DFT results

compound; symmetry; method; bulk elastic modulus [GPa]; expt.
Tl2Hg3Te4; P2_1; r2SCAN+rVV10; 25; -
Ba3RuO6; P2_1/c; r²SCAN; 96; -
CoZn2In; Pmmn; r2SCAN+rVV10; 95; -
NaGaSn; F-43m; r2SCAN+rVV10; 42; -
SmPt3Al9; R32; GGA-PBEsol; 124; -
SrGa2BiAs; P2_1/m; r2SCAN+rVV10; 49; -
iron(III) oxide bromide (FeOBr); Pca2_1; r2SCAN+U; 15; -
Bi2SnO6; Pna21; r²SCAN; 117; -
Sr3Al2P4; C2/c; r²SCAN; 56; -
KCoSe2; C2/c; r2SCAN+rVV10; 29; -
TiMo2N4; Pnnm; r²SCAN; 269; -
Y2ScBi2Te; P6_3/mmc; r²SCAN; 61; -
Nb15Fe16Sb16; P-42m; r²SCAN; 162; -
aluminum orthophosphate (AlPO4); I4/m; r²SCAN; 75; AlPO4 (berlinite, P3121): bulk modulus 29.3 GPa (single crystal, 298 K, adiabatic)
Rb3Y2(AsO4)3; C2; r²SCAN; 60; -
C19N; P-1; r2SCAN+rVV10; 167; -
Rb2Sr2Au3Bi; R-3m; r2SCAN+rVV10; 31; -
molybdenum(IV) sulfide (MoS2); I-42d; r2SCAN+D4; 18; MoS2 (P63/mmc): bulk modulus 53.4 GPa
Mo3C2H; P63/mmc; GGA-PBEsol; 333; -
Cu5Al3Cr2O10; C2/m; r2SCAN+U; 178; -
RaTe3; P4_2/ncm; r2SCAN+rVV10; 27; -
AuAl; P21/m; GGA-PBEsol; 119; -
BaSrRuNbO6; P6_3/mmc; r²SCAN; 164; -
Cu3SnO5; P2_12_12_1; r2SCAN+U; 151; -
Nb6Mn6BeSi3As2; P321; r²SCAN; 158; -
Li3CoH6; C2/m; r²SCAN; 50; -
Zr9CoPd8CuPb9; I-4m2; r²SCAN; 118; -
dimagnesium silicate (Mg2SiO4); Fddd; r²SCAN; 116; Mg2SiO4 (orthorhombic): bulk modulus 128 GPa (single crystal, adiabatic, ultrasonic)
Th4Zr3MoSb4; C2/m; r²SCAN; 104; -
LuMgFe8B2; P6/mmm; r²SCAN; 144; -
CsK2As; Fm-3m; r²SCAN; 16; -
TiMnSn4; P6_222; r²SCAN; 67; -